First-principles data

hydroxylated wurtzite ZnO(0001) surface with 5.6 OH per nm² in bridge sites, surface Zn atom (bonded to 3 O, and to O of the adsorbate; 1.2 Å below the adsorbate-free surface's top heavy atom) beside the adsorbed product of the step O-SnCl3* + H2O → O-SnCl2(OH)* + HCl (earlier: SnCl4 binds at O-H and loses Cl as HCl), adsorption density 0.92 nm⁻² by HSE06 ΔSCF on r2SCAN+rVV10 geometries (remark: its lab check passed, but had no case like this; the slab has an unscreened polarization field; the slab's own field lowers the top's lines by roughly 0.2 eV against the substrate's; its calibration, in a metal, may not carry over; the product may have lower forms) => Zn 2p3/2 core ionization energy (relative to the vacuum level of the surface with no adsorbate, calibrated using one experimental peak) 1024.38 eV